r²SCAN ΔSCF on r²SCAN+rVV10 geometries run on silanol-terminated SiO2 (α-cristobalite, (101) face) with 4.9 single ≡Si–OH sites per nm², C atom (bonded to 3 H and Al) of intact adsorbed AlMeCl2, coverage 0.61 per nm² (remark: its lab check passed, but had no case like this) finished: C 1s binding energy (referenced to the vacuum level of the adsorbate-free surface, calibrated to one measured line) = 289.00 eV
PBEsol ΔSCF on r²SCAN+rVV10 geometries run on bare W(110), C atom (bonded to 3 H and N; one of 4 alike) of intact adsorbed SiMe2(NMe2)2, coverage 0.88 per nm² (remark: its lab check passed, but had no case like this; at best metastable, as a reacted form is lower) finished: C 1s binding energy (referenced to the Fermi level, calibrated to one measured line) = 285.85 eV